Calculated properties

Y2Zr2O7 (space group C2/m), point defect F_O (4-fold site), 1 in every 21 substituted
functional: SevenNet-l3i5+D3(BJ) (machine-learned potential)
substitutional energy: 0.1 eV

Ga5BAs6 (space group P1), point defect S_As (site 5 of 6), 1 in every 24 substituted
functional: DFT-LDA
remark: doubtful: it includes the strain energy of another functional's geometry
substitutional energy: -0.3 eV